Simulation summary

crystal & system & theory & remark & result \\
\hline
amorphous InGaZnO$_4$ cooled from the melt at 270 K/ps & O atom (bonded to 1 In, 1 Ga and 1 Zn; 3.27 Å from the defect) at an O vacancy holding one H (charge +1; as H on metal; the missing O was bonded to 2 In and 1 Ga; nearest metals Ga at 1.9 Å, In at 2.3 Å, In at 2.6 Å, Zn at 2.8 Å and In at 3.1 Å) & r²SCAN & such values missed their lab check; a learned potential made the glass & NQCC C_Q for ¹⁷O 6.47 MHz; EFG asymmetry parameter η 0.30 \\
N dangling bond (backed by two Si) with O in place of the N near the interface of Si4O5N2 on Si(001) & 4.5 Å into the a-Si$_4$O$_5$N$_2$ from interface 2 & HISS & one site in one model; shallow levels aren't counted & single stable charge state over the full range of E$_F$ in the Si gap 0.00 e \\
gas-phase RuI(CO)$_3$ fragmenting into Ru(CO)$_3$ and atomic iodine & - & B2GP-PLYP-D3(BJ)//ωB97X-D3(BJ) & not checked against measurements & bond cleavage energy at 0 K 2.33 eV \\
otherwise H-covered Si(001)-2×1, with one C atom in the nearest like top site that isn't bonded to the site & reaction B2H6(g) → BH3* + BH3(g) (dissociative adsorption) at the two atoms of one dimer (bare Si and bare Si), 2.36 nm² cell & r²SCAN+rVV10 & - & zero-point vibrational energy (ZPVE) correction to the adsorption energy of the reactant before it reacts 0.01 eV; change in the reaction energy on including ZPE, for separated reactants going to separated products -0.18 eV \\
gas-phase reaction Al(EtCp)Cl2 → AlHCl2 + cyclo[C(CHCH3)CHCHCHCH] & - & RPBE//PBE0-D3(BJ) & not checked against measurements & enthalpy change for the reaction at 298 K 124.5 kJ/mol \\
I adatom on Co/Si-terminated CoSi(100) & - & detailed balance with unit sticking on rev-vdW-DF2 & this method missed its lab check on binding energies & log10 of the desorption rate constant in s⁻¹ at 200 °C -14.5; log10 of the desorption rate constant in s⁻¹ at 300 °C -9.5; log10 of the desorption rate constant in s⁻¹ at 400 °C -6.1 \\
a-In–Ga–Zn–O with cation ratio In:Ga:Zn = 3:1:1 & In atom (bonded to 5 O; 3.04 Å from the defect) at interstitial H (charge +1; as a hydroxyl; nearest metals Ga at 2.6 Å, In at 2.6 Å, In at 2.6 Å, In at 3.0 Å and Zn at 3.2 Å) & LAK on r²SCAN geometries & such values missed their lab check, which had only other elements; a learned potential made the glass & ¹¹⁵In NQCC (C_Q) 272 MHz \\
the reaction CH3N(CH3)CH2C(CH2)O* + O* → CH3N(CH3)CHC(CH2)O* + OH* on Cu(111) & - & harmonic transition-state theory on optB88-vdW//rev-vdW-DF2 & the same calculation in rev-vdW-DF2 missed its lab check on barriers & log10 of the forward rate constant in site⁻¹ s⁻¹ at 200 °C and unit coverages 7.0; log10 of the forward rate constant in site⁻¹ s⁻¹ at 300 °C and unit coverages 8.1; log10 of the forward rate constant in site⁻¹ s⁻¹ at 400 °C and unit coverages 8.9; log10 of the reverse rate constant in s⁻¹ at 300 °C, per site at unit coverages 5.3 \\
organosilicate glass (SiCOH) with one methyl group to each Si (modelled as Si22C22O33H66) & one H2O molecule, at one cell's bottleneck, centred 1.71 Å from the nearest atom of the undisturbed glass, closest contact H to O 1.87 Å & transition-state theory on r²SCAN+rVV10 & not checked against measurements; the glass is a bond-switching model; may hold only below about 10^4 Pa; a lower path may be missing; uncertain by an order of magnitude or more; a real film may be far more permeable & cell-specific log10 permeability (mol/(m s Pa), dilute gas, T = 25 °C) -14.0 \\
WCl$_6$ + CH$_3$OH → W(CH$_3$O)Cl$_5$ + HCl (gas-phase protonolysis) & - & CCSD(T)//ωB97X-D3(BJ) (ωB97X-V for some structures) & the same calculation in ωB97M-V missed its lab check on activation energies; part of the path wasn't followed, so the barrier may be higher; its basis overbinds saddles with such heavy atoms, so the barrier is probably too low & enthalpy of activation at 298 K (singlet pathway, from separated reactants) 62.7 kJ/mol \\
adsorbed-state dissociation Hf(N(CH$_3$)$_2$)(NH)* → Hf(NH)* + N(CH$_3$)$_2$* on HfN(100) terminated by both Hf and N & - & harmonic transition-state theory on RPBE//rev-vdW-DF2 & the program warned about an electronic state & log10 of the rate constant of the forward reaction in s⁻¹ at 200 °C -0.8; log10 of the rate constant of the forward reaction in s⁻¹ at 300 °C 1.6; log10 of the rate constant of the forward reaction in s⁻¹ at 400 °C 3.3; log10 of the reverse rate constant in s⁻¹ at 300 °C, per site at unit coverages 6.7 \\
gas-phase reaction Hf(OMe)4(OMe2) → Hf(OMe)4 + Me2O & - & a collision-limit estimate on ωB97M-V//PBE0-D3(BJ) & not checked against measurements & upper limit of log10 k∞ (k∞ in s⁻¹) at 200 °C 12.0; upper limit of log10 k∞ (k∞ in s⁻¹) at 300 °C 12.9 \\
amorphous SiOCN with 11% H (modelled as Si40O40N18C10H14) & reaction Si-C + NH3 → Si-NH2 + H-C of one molecule with one Si-C bond, at one 1.84 Å bond picked as typical, with the attacked Si bonded to 1 O and 3 C, and the leaving C to 2 H and 2 Si at angles of 105°, 109° and 114° to the bond & rev-vdW-DF2 on r²SCAN+rVV10 geometries & not checked against measurements; the glass is a bond-switching model; other bonds change too & energy of the pre-reaction complex relative to the gas-phase molecule and the bare glass -0.60 eV \\
wurtzite AlN with Sc on 33.3% of the cation sites & stress-free, one quasi-random Al32Sc16N48 cell, single domain & GGA-PBEsol & - & piezoelectric charge coefficient (d33) 29.8 pm/V; piezoelectric charge coefficient (d31) -10.6 pm/V; piezoelectric charge coefficient (d15) -2.5 pm/V; d33,f (clamped film, along c) 14.52 pm/V \\
the gas-phase dissociative ionization e⁻ + HfF2Cl2 → HfF2Cl + Cl⁺ + 2 e⁻ & - & CCSD(T)//ωB97X-D3(BJ) & not checked against measurements & thermochemical reaction threshold ΔE(0 K) 18.16 eV \\
O-vacancy defect near the interface of an amorphous ZrO$_2$ film on amorphous SiO$_2$ & 0.8 Å into the amorphous SiO2 from interface 1, total charge +1, reaction: H in the O vacancy → the vacancy + H on a nearby anion & HISS & one path at one site in one model; not checked against measurements & forward barrier height 1.23 eV; reverse reaction barrier 1.87 eV; reaction energy ΔE$_r$ (E$_{FS}$ − E$_{IS}$) -0.64 eV \\
α-cristobalite SiO2(101) with 2.4 OSiMe3 and 2.4 OH per nm² & C atom (in a molecule with no bond to the surface; bonded to 3 H and C) of intact adsorbed acetic acid, coverage 0.61 per nm² & HSE06 ΔSCF on r²SCAN+rVV10 geometries & not checked against measurements; one of several forms of this termination; at best metastable, as a reacted form is lower & C 1s BE shift (reference: C attached to C and 3 H in AcOH vapor) -0.97 eV \\
reaction MoCp(CO)(NO)* → MoCp(NO)* + CO* on Mo(110) & - & RPBE//rev-vdW-DF2 & the top lies below the separated reactants or products & forward activation barrier from the adsorbed reactant 0.69 eV \\
a-In–Ga–Zn–O with cation ratio In:Ga:Zn = 1:1:4 & O atom (bonded to 1 In and 2 Ga; 1.89 Å from the defect) at interstitial H (charge +1; as a hydroxyl; nearest metals Ga at 2.4 Å, Zn at 2.6 Å, In at 2.6 Å, Ga at 3.1 Å and Ga at 3.5 Å) & LAK on r²SCAN geometries & such values missed their lab check; a learned potential made the glass & NQCC C_Q for ¹⁷O 3.44 MHz \\
adsorbed SiH$_2$Cl$_2$ on the Si-terminated (111) surface of CoSi$_2$ at a preadsorbed Si coverage of 16.1 atoms nm⁻² & simulation cell of 1.12 nm² in the surface plane & rev-vdW-DF2 & - & Bader net charge Q$_{ads}$ -0.05 e; adsorption-induced work function change -0.14 eV; highest harmonic wavenumber of the adsorbate 2210 cm^-1 \\
gaseous NMe2 & name: dimethylaminyl radical & ωB97X-D3(BJ) & - & E$_{ZPE}$ 2.118 eV \\
CH$_3$CH$_2$C on Pt(111) & - & rev-vdW-DF2 & - & d(C_ads–Pt_surf), shortest 2.01 angstrom; longest C–C bond in the adsorbed species 1.54 angstrom; d(C–H) in the adsorbate 1.10 angstrom \\
Zn(C$_2$H$_5$)$_2$ + HCl → Zn(C$_2$H$_5$)Cl + C$_2$H$_6$ (gas-phase protonolysis) & - & ωB97X-D3(BJ) & - & entropy of activation at 298 K and 1 bar (singlet pathway, from separated reactants) -138.3 J/(mol K); zero-point energy of the singlet transition state relative to the separated reactants 0.1 kJ/mol \\
diamond cubic Si & Se–H complex ($\mathrm{Se_{Si}}$–$\mathrm{H_{i}}$), net spin moment: 0 μB for charge +1, 1 μB for charge 0 & DD-r²SCAN & depends on the cell's size & (+1/0) defect level above the top of the valence band 1.05 eV; (+1/0) defect level below the bottom of the conduction band 0.10 eV \\
aqueous hydrolysis of the Si-O bond of Si(NH$_2$)$_2$(OH)-OSiH$_3$ (SiON cluster model) assisted by H$_3$PO$_4$ & 3 additional explicit H₂O, etchant at 1 mol L⁻¹, associative reaction path & ωB97M-V/C-PCM//B3LYP-D4 & this method missed its lab check & Gibbs energy of the eighth intermediate relative to the separated reactants (adduct, 25 °C) -12.3 kJ/mol; Gibbs energy of the ninth transition state relative to the separated reactants (Si-O breaks, 25 °C) 2.5 kJ/mol; product-complex free energy at 25 °C, referenced to the free reactants -46.1 kJ/mol \\
gaseous Ni(NH2)⁺ & triplet, cation of: amidonickel & ωB97X-D3(BJ) & - & ω$_{harm}$ (mode 1 of 6, numbered by increasing wavenumber) 579 cm^-1; ω$_{harm}$ (mode 2 of 6, numbered by increasing wavenumber) 634 cm^-1; ω$_{harm}$ (mode 3 of 6, numbered by increasing wavenumber) 652 cm^-1; ω$_{harm}$ (mode 4 of 6, numbered by increasing wavenumber) 1579 cm^-1; ω$_{harm}$ (mode 5 of 6, numbered by increasing wavenumber) 3501 cm^-1; ω$_{harm}$ (mode 6 of 6, numbered by increasing wavenumber) 3590 cm^-1 \\
La$_2$Si$_2$O$_7$ in non-crystalline form & reaction La-O + H2O → La-OH + H-O of one molecule with one La-O bond, for a single typical 2.43 Å bond, target La 8-fold coordinated by O, leaving O attached to 1 Si and 2 La at 108° and 157° to the bond & transition-state theory on r²SCAN+rVV10 & not checked against measurements; a learned potential made the glass; other bonds change too; the search is unsure in glasses with a metal; rough, as the saddle's unstable mode wasn't resolved; no tunnelling or back reaction & log₁₀ k (k in s⁻¹, from the reactant complex, 400 °C) 11.7; log10 of the reaction rate per bond in s⁻¹ at 400 °C, in equilibrium with the gas at 1 bar 2.9; log₁₀ k (k in s⁻¹, from the reactant complex, 900 °C) 12.2; log10 of the reaction rate per bond in s⁻¹ at 900 °C, in equilibrium with the gas at 1 bar 3.6 \\
a-In–Ga–Zn–O with cation ratio In:Ga:Zn = 2:2:1 & O atom (bonded to 3 In and 1 Ga; 3.33 Å from the defect) at interstitial H (charge -1; as a hydroxyl; nearest metals Ga at 2.7 Å, Zn at 2.7 Å, In at 2.9 Å, In at 2.9 Å and In at 3.1 Å) & LAK on r²SCAN geometries & such values missed their lab check; a learned potential made the glass; metals trap two of the electrons, and in HSE06 such forms are almost never as stable as charge +1 & NQCC C_Q for ¹⁷O 3.64 MHz \\
the aqueous reaction HF + SiH(GeH3)(SiH3)2 → SiF(GeH3)(SiH3)2 + H2 & undissociated molecules at 1 mol/L in pure water, no explicit solvent & r²SCAN-D4/SMD//B3LYP-D4 & checked against only a few measurements; the continuum hydrates HF too weakly & ΔG of reaction (25 °C) -72.3 kJ/mol \\
surface reaction Rh(CH$_2$CHCH$_2$)(CH$_2$CHCH)(a) → Rh(CH$_2$CHCH$_2$)(a) + CH$_2$CHCH(a) on Si-terminated MnP-structured RhSi(011) (axes b < a < c) & - & RPBE//rev-vdW-DF2 & this method puts whole depositions too far uphill & ΔE$_{rxn}$ (species adsorbed separately) -0.56 eV \\
CO adsorbed on TiN(111), with a full layer of NH in the places of the next N & coverage 1.08 per nm², intact & RPBE & not checked against measurements; an idealized termination; a bond of the surface opens & adsorption energy (negative if bound) -0.24 eV \\
initially clean AlN(10$\bar{1}$0) with 1.1 adsorbed HF molecules per nm² & lateral cell area of 0.93 nm² & r²SCAN+rVV10 & - & broken backbonds per supercell 0.0 \\